DFT results

Ca2AgAl intermetallic (P4/mmm) | r²SCAN | unscreened plasma energy of free electrons: 5.37 eV | least unscreened plasma energy over polarisations: 4.81 eV | lowest plasmon: 10.60 eV | plasmonic quality −ε1/ε2 at 633 nm: 0.86 | sunlight absorbed by an opaque piece: 33 % | daylight through a 10 nm film: 46 %
HfTiSi (P-62m) | r²SCAN | unscreened plasma energy of free electrons: 2.79 eV | least unscreened plasma energy over polarisations: 1.90 eV | lowest plasmon: 18.42 eV | plasmonic quality −ε1/ε2 at 633 nm: 0.11 | sunlight absorbed by an opaque piece: 45 % | daylight through a 10 nm film: 30 %
Mn2RhSi (F-43m) | r²SCAN | unscreened plasma energy of free electrons: 3.14 eV | lowest plasmon: 18.73 eV | sunlight absorbed by an opaque piece: 48 % | daylight through a 10 nm film: 22 % | mean interband ε2 from 800 to 2500 nm: 27
Zr3C2As (P6_3/mmc) | r²SCAN | unscreened plasma energy of free electrons: 4.09 eV | least unscreened plasma energy over polarisations: 2.18 eV | lowest plasmon: 19.57 eV | sunlight absorbed by an opaque piece: 50 % | daylight through a 10 nm film: 26 % | width of hyperbolic range: 0.43 eV
hafnium zirconium nitride Hf3ZrN (Immm) | r²SCAN | unscreened plasma energy of free electrons: 3.29 eV | lowest plasmon: 17.05 eV | plasmonic quality −ε1/ε2 at 633 nm: 0.15 | sunlight absorbed by an opaque piece: 42 % | daylight through a 10 nm film: 27 % | width of hyperbolic range: 0.00 eV
calcium lanthanum sulfide Ca3LaS4 (Cmmm) | r²SCAN | unscreened plasma energy of free electrons: 3.30 eV | least unscreened plasma energy over polarisations: 3.07 eV | lowest plasmon: 1.45 eV | interband onset: 1.71 eV | width of clear window above plasmon: 0.27 eV | sunlight absorbed by an opaque piece: 70 %
yttrium iridium germanide Y2IrGe2 (P4/mbm) | r²SCAN | unscreened plasma energy of free electrons: 3.19 eV | least unscreened plasma energy over polarisations: 3.11 eV | lowest plasmon: 16.52 eV | sunlight absorbed by an opaque piece: 55 % | daylight through a 10 nm film: 30 % | width of hyperbolic range: 0.00 eV
AgGa2 intermetallic (P4/mmm) | r²SCAN | unscreened plasma energy of free electrons: 7.69 eV | least unscreened plasma energy over polarisations: 7.08 eV | lowest plasmon: 13.74 eV | plasmonic quality −ε1/ε2 at 633 nm: 0.48 | sunlight absorbed by an opaque piece: 26 % | daylight through a 10 nm film: 15 %